DFT results

## MgOs₂Ta in P4/mmm, no. 123
LDA (VWN) results
density of states within about 0.4 eV of the Fermi level: 0.630 states/eV per atom

## V5S4 in I4/m, Li substituting for V (7-fold site), 1 in 15
GGA-PBEsol results
remark: doubtful: the average over energy may be far from the value at the Fermi level itself, and can even change the other way
density of states within about 0.4 eV of the Fermi level: 0.580 states/eV per atom

## Ag₂MnS₄Sn in I-42m, no. 121, substitutional cobalt on the silver site, on 1 of 8 sublattice sites
GGA-PBEsol results
remark: doubtful: the moment doesn't fit the electron count, so bands are partly filled on this k-mesh
density of states within about 0.4 eV of the Fermi level: 0.260 states/eV per atom
spin polarisation near the Fermi level: -30.19 %
net spin moment of the cell: 21.83 μB
largest spin moment on one atom: 4.003 μB

## La₃Sn₂Zn₂ in Immm, no. 71, neutral lanthanum vacancy (7-fold site), 35-atom simulation cell
r²SCAN results
density of states within about 0.4 eV of the Fermi level: 0.719 states/eV per atom

## MoSe₃TaTe in Pmm2, no. 25
DFT-LDA results
density of states within about 0.4 eV of the Fermi level: 0.624 states/eV per atom

## HfN₆Nb₂V₃ in P3m1, no. 156
r2SCAN+rVV10 results
density of states within about 0.4 eV of the Fermi level: 0.345 states/eV per atom

## ZrRh2Cu in P4/mmm, Zn substituting for Cu, 1 in 8
GGA-PBEsol results
remark: doubtful
density of states within about 0.4 eV of the Fermi level: 0.754 states/eV per atom

## FeCoAl2 in Pmma
r²SCAN results
density of states within about 0.4 eV of the Fermi level: 0.584 states/eV per atom
spin polarisation near the Fermi level: -59.75 %
largest spin moment on one atom: 0.828 μB

## L21 AlCo₂Nb, substitutional magnesium on the cobalt site, doped with 25% magnesium
r²SCAN results
density of states within about 0.4 eV of the Fermi level: 0.322 states/eV per atom
spin polarisation near the Fermi level: 67.37 %
net spin moment of the cell: 2.995 μB
largest spin moment on one atom: 1.449 μB

## FeNi₆Pd in P-6m2, no. 187
HISS results
remark: doubtful: the cells may be in different spin or electronic states, so their differences needn't come from the stated change
density of states within about 0.4 eV of the Fermi level: 0.232 states/eV per atom
spin polarisation near the Fermi level: -26.01 %

## Ag₄BaCa₂La in R-3m, no. 166, neutral lanthanum antisite on the calcium site, 32-atom simulation cell
r²SCAN results
density of states within about 0.4 eV of the Fermi level: 0.704 states/eV per atom

## Al₁₁LaMn in P-1, no. 2, substitutional mercury on the aluminum site (next to 10 Al), on 1 of 22 sublattice sites
r²SCAN results
density of states within about 0.4 eV of the Fermi level: 0.436 states/eV per atom

## Al₉BaFe₂ in P6/mmm, no. 191, substitutional platinum on the iron site, on 1 of 4 sublattice sites
DFT-LDA results
density of states within about 0.4 eV of the Fermi level: 0.405 states/eV per atom

## CaP₂Pt₇Sb₂ in I4/mmm, no. 139
GGA-PBEsol results
density of states within about 0.4 eV of the Fermi level: 0.354 states/eV per atom

## SrNi4O8 in R-3m, Mg substituting for Ni (site 1 of 2), 6.25% Mg
r²SCAN results
density of states within about 0.4 eV of the Fermi level: 0.427 states/eV per atom
spin polarisation near the Fermi level: 59.41 %
net spin moment of the cell: 5.999 μB
largest spin moment on one atom: 1.259 μB

## CsSbSn in C2/m, no. 12, neutral antimony vacancy, 36-atom simulation cell
GGA-PBEsol results
density of states within about 0.4 eV of the Fermi level: 0.226 states/eV per atom

## CuGa₂Sc in P4/mmm, no. 123, substitutional niobium on the scandium site, on 1 of 8 sublattice sites
r²SCAN results
density of states within about 0.4 eV of the Fermi level: 0.431 states/eV per atom

## CrMn₄O₈ in C2/m, no. 12, neutral interstitial manganese, 26-atom simulation cell
r²SCAN results
remark: not the ground state
density of states within about 0.4 eV of the Fermi level: 0.221 states/eV per atom
spin polarisation near the Fermi level: 86.36 %
net spin moment of the cell: 43 μB
largest spin moment on one atom: 4.174 μB

## Cr₈Rh in I4/mmm, no. 139
AM05 results
density of states within about 0.4 eV of the Fermi level: 1.102 states/eV per atom

## Cu₃Pt₅ in P1, no. 1, substitutional zinc on the platinum site (site 4 of 5), on 1 of 15 sublattice sites
GGA-PBEsol results
density of states within about 0.4 eV of the Fermi level: 0.798 states/eV per atom

## Sr2NiPt5Ga8 in I4/mmm, close pair
r2SCAN+rVV10 results
remark: doubtful
density of states within about 0.4 eV of the Fermi level: 0.413 states/eV per atom

## S₆Se₂TaW₃ in Pmm2, no. 25, substitutional bromine on the selenium site, on 1 of 4 sublattice sites
OFR2 results
density of states within about 0.4 eV of the Fermi level: 0.165 states/eV per atom

## Ti10Ge3Si3 in P-62m, Ga substituting for Si, 1 in 6
HSE results
density of states within about 0.4 eV of the Fermi level: 0.422 states/eV per atom

## CSi₅ in P2/m, no. 10, substitutional boron on the carbon site, on 1 of 4 sublattice sites
r²SCAN results
density of states within about 0.4 eV of the Fermi level: 0.135 states/eV per atom

## AgGa₆ in P4/mmm, no. 123, neutral gallium vacancy (8-fold site), 28-atom simulation cell
r²SCAN results
density of states within about 0.4 eV of the Fermi level: 0.369 states/eV per atom

## CoInRhSc in F-43m, no. 216
optB88-vdW results
density of states within about 0.4 eV of the Fermi level: 0.491 states/eV per atom

## YB2C in Pbam
HSE results
density of states within about 0.4 eV of the Fermi level: 0.165 states/eV per atom

## Al₃Pt₂Y in P6/mmm, no. 191
r2SCAN+SOC results
density of states within about 0.4 eV of the Fermi level: 0.366 states/eV per atom

## Hf₃SSe₃Te₂ in P3m1, no. 156
TM results
density of states within about 0.4 eV of the Fermi level: 0.201 states/eV per atom

## W2Mo4RuIr in Pmmm
r²SCAN results
density of states within about 0.4 eV of the Fermi level: 1.006 states/eV per atom
shear modulus (Hill average): 124.4 GPa
Young's modulus (Hill average): 328.5 GPa
Poisson's ratio (Hill average): 0.320
longitudinal speed of sound in a polycrystal: 5.770 km/s
transverse speed of sound in a polycrystal: 2.967 km/s

## MnTe₂ (manganese ditelluride) in Pa-3, no. 205, substitutional iron on the manganese site, on 1 of 8 sublattice sites
GGA-PBEsol results
remark: doubtful
density of states within about 0.4 eV of the Fermi level: 0.829 states/eV per atom
spin polarisation near the Fermi level: -65.75 %
net spin moment of the cell: 7.625 μB
largest spin moment on one atom: 1.444 μB

## CdCo₃N in Pm-3m, no. 221
DFT-LDA results
density of states within about 0.4 eV of the Fermi level: 1.201 states/eV per atom
spin polarisation near the Fermi level: -32.82 %
largest spin moment on one atom: 0.861 μB